Simulation summary

According to HSE06@PBE, Zn$_2$Cd$_2$S$_3$Se [#8] has a calculated band gap of 2.10 eV.

According to PET-OMAD-S (machine-learned potential), Mg$_4$SnSi$_3$N$_8$ [#160] has an elastic constant C44 of 52.26 GPa, a highest zone-centre vibration of the computed cell of 971.8 cm⁻¹, an energy of mixing from MgSnN2 and MgSiN2 in the R3m structure of 18.65 meV/atom, a Poisson's ratio (Hill average) of 0.292, a longitudinal speed of sound in a polycrystal of 7.991 km/s and a transverse speed of sound in a polycrystal of 4.330 km/s.

According to GGA-PBEsol, a neutral nitrogen monovacancy (V$_{\mathrm{N}}$) (next to 2 Si) in Zr$_3$Si$_3$N$_8$ [#146] (28-atom host supercell, chemical potentials taken from the elemental phases) has a formation energy of 3.74 eV.

According to PBE+D3(BJ), a 2D sheet of CdCl2-type nickel diiodide (4-layer stack) (remark: not the ground state) has a mean distance to the nearest neighbour of 2.712 Å, a height between the outermost atoms of 22.46 Å and a mean spacing of the layers of 6.478 Å.

According to PET-OMat-S (machine-learned potential), Pb$_2$MoWO$_8$ [#82] has a bulk modulus of 66 GPa.

According to MACE-MPA-0 (machine-learned potential), CoMgZn$_3$O$_5$ [#44] has a volume of 10.1 Å³/atom.

According to PBE0, a lead atom occupying a lutetium lattice site (Pb$_{\mathrm{Lu}}$) in hexagonal lutetium(III) oxide (doped at 1 in 12, biaxially strained by -1.5% in the (0001) plane) (remark: doubtful) has a net spin moment of the cell of 1 μB.

At the GFN1-xTB (tight binding) level, a neutral carbon monovacancy (V$_{\mathrm{C}}$) (site 2 of 5) in 15R-silicon carbide [#160] (cell size N$_{atoms}$ = 40) shows a calculated widest gap near the Fermi level of 0.861 eV and a calculated gap between filled and empty levels of 0.000 eV. Experiment gives undoped SiC (15R, R3m) a band gap of 3.0 eV (indirect).

At the GGA-PBEsol level, a neutral N vacancy (next to 1 Ge and 3 Mg) in MgGeN2 [P3m1] (36-atom cell) shows a mean outward shift of the defect site's first shell of neighbours of 0.017 Å and a largest shift of a host atom of 0.135 Å.

At the PW91 level, a neutral Ti vacancy in TiNiSi2 [P4/mmm] (32-atom cell) shows a density of states within about 0.4 eV of the Fermi level of 0.512 states/eV per atom.

At the LAK level, Sn$_6$SiGeO$_{16}$ [#47] (remark: doubtful: it includes the strain energy of another functional's geometry) shows a formation energy of -2.05 eV/atom.

At the PET-MAD-S 1.6 (machine-learned potential) level, a (11-20)-oriented surface of ordered Cd$_{0.5}$Zn$_{0.5}$Se [#156] (8.3-Å-thick slab) shows a surface energy of 0.30 J/m2.

According to GGA-PBEsol, a (110)-oriented surface of NaCl-type rubidium hydride (12.6-Å-thick slab) has an electron affinity of 0.84 eV.

At the PBE+rVV10L level, a 2D sheet of BiSbTe$_3$ [#160] (3-layer stack) shows a calculated band gap of 0.33 eV.

According to PET-OMat-S (machine-learned potential), a (10-10)-oriented surface of TaC (tantalum monocarbide) [#186] (5.9-Å-thick slab) has a surface energy of 1.85 J/m2. As measured, TaC (phase not stated) has a mean surface energy of 1.29 J/m² (1373 K).

According to r²SCAN, a neutral nitrogen monovacancy (V$_{\mathrm{N}}$) (next to 4 In and 2 Sc) in ordered Sc$_{0.5}$In$_{0.5}$N [#59] (cell size N$_{atoms}$ = 32) has a mean outward shift of the defect site's first shell of neighbours of -0.002 Å and a largest shift of a host atom of 0.106 Å.

At the GGA-PBEsol level, a (0001)-oriented surface of quartz (silicon dioxide) [#154] (9.1-Å-thick slab) shows a calculated band gap of 3.72 eV. In the lab, bulk SiO2 (quartz, P3121) shows a band gap of 9.0 eV (approximate).

According to GGA-PBE, BaSrF$_2$Cl$_2$ [#74] has a longitudinal speed of sound in a polycrystal of 4.008 km/s, a transverse speed of sound in a polycrystal of 2.099 km/s and an elastic Debye temperature of 247.9 K.

According to GGA-PBE, a neutral gallium antisite on the antimony site (Ga$_{\mathrm{Sb}}$) (next to 1 Al and 3 Ga) in GaAl$_2$Sb$_3$ [#156] (cell size N$_{atoms}$ = 24) has a mean outward shift of the defect site's first shell of neighbours of -0.111 Å and a largest shift of a host atom of 0.142 Å.

At the PET-OMat-S (machine-learned potential) level, the (010) surface of Ni2GeSi [Pmc21] (11.3 Å film) shows a surface energy of 1.80 J/m2.

At the GGA-PBEsol level, a (110)-oriented surface of D03 Fe$_3$Ga (6.0-Å-thick slab) shows a density of states within about 0.2 eV of the Fermi level of 0.931 states/eV per atom, a spin polarisation near the Fermi level of -46.64 % and a largest spin moment on one atom of 2.425 μB.

At the GGA-PBE level, a (100)-oriented surface of TaWN$_2$ [#44] (5.8-Å-thick slab) shows a density of states within about 0.2 eV of the Fermi level of 0.616 states/eV per atom.

According to GGA-PBEsol, Nb$_2$OC [#44] has a shear modulus (Hill average) of 203.5 GPa and a Young's modulus (Hill average) of 495.3 GPa.

At the rSCAN level, a (110) thin film of AlN (aluminum nitride) (thickness ≈ 11 Å, Ga substituted for the outermost Al) shows an ionization potential of 6.27 eV.